Calculated properties

Co$_3$GaGe$_2$ (No. 191); r2SCAN meta-GGA; bulk modulus K: 145 GPa